Within a learned potential, in random cells that it relaxed and DFT didn't, MnCoPtAl (F-43m) (pair: Co Pt) is found to have an ordering energy ΔE_ord from a machine-learned interatomic potential, in cells optimised with that potential and not with DFT of 24 meV per atom.